Simulation summary

Q: What does ωB97M-V//ωB97X-D3(BJ) give for the gas-phase dissociative electron attachment e⁻ + BH2(NMe2) → BH(NMe2) + H⁻ (remark: not checked against measurements)?
A: The thermochemical threshold E$_{th}$(0 K) is 3.82 eV.

Task: estimate the harmonic transition-state theory on optB88-vdW//rev-vdW-DF2 result for the reaction AlH(CH3)2* → Al(CH3)2* + H* on Al/Ni-terminated NiAl(110) precovered with 8.5 CO per nm² (0.94 nm² cell) (remark: the same calculation in rev-vdW-DF2 missed its lab check on clean surfaces' barriers; the products may have a lower form, or attract).
Answer: log10 of the backward rate constant in site⁻¹ s⁻¹ at 300 °C and unit coverages 7.6

Q: What does PBEsol + transition-state theory with r2SCAN vibrations give for the Ni vacancy on Al/Ni-terminated D513 Ni2Al3(11-20) (surface reconstruction not considered) (remark: the same calculation in r2SCAN missed its lab check on pure metals' adatoms; a lower path may exist; this ideal face wouldn't be stable in equilibrium)?
A: The log10 D$_{defect}$ (cm²/s) at 300 °C, ∥ [001] is -18.5, the log10 of the surface mass-transport diffusivity δD (cm³/s) at 100 °C along [001], stoichiometric crystal is -38.1, the log10 of the surface mass-transport diffusivity δD (cm³/s) at 300 °C along [001], stoichiometric crystal is -27.9 and the log10 of the surface mass-transport diffusivity δD (cm³/s) at 400 °C along [001], stoichiometric crystal is -25.1.

Task: estimate the r2SCAN+rVV10 result for Si2H6 adsorbed on bare C54-TiSi2(001) (coverage 0.64 per nm², intact) (remark: partly dissociated, with a bond stretched by over 18%; the thin slab distorts; the surface is metastable, as it has a lower form; at best metastable, as a reacted form is lower in r2SCAN+rVV10).
Answer: shortest Si-Ti bond length between adsorbate and surface 2.59 Å, shortest bond length between adsorbate Si and surface Si 2.36 Å, shortest H-Ti bond length between adsorbate and surface 1.87 Å, largest Δd(Si-Si) on adsorption 0.503 Å and largest Δr(Si–H) upon adsorption 0.272 Å